Calculated properties

1. CsRbTlBi (010) (space group Imm2), 15.7 Å thick: HSE (remark: doubtful: it includes the strain energy of another functional's geometry) surface energy 0.18 J/m^2